First-principles data

crystal & system & functional & remark & core-level Hf 4f7/2 binding-energy shift (relative to the substrate's own line) [eV] \\
\hline
OH-terminated m-HfO$_{2}$($\bar{1}$11) (terminal OH: 2.3 nm⁻², bridging OH: 2.3 nm⁻²) & surface Hf atom (bonded to 6 O, and to C of the adsorbate; 1.9 Å below the adsorbate-free surface's top heavy atom) beside intact adsorbed GaEt3, adsorbed at a surface density of 0.76 × 10¹⁴ per cm² & PBEsol ΔSCF on r2SCAN+rVV10 geometries & its lab check passed, but had no case like this; less sure for a transition metal in a compound & 0.12 \\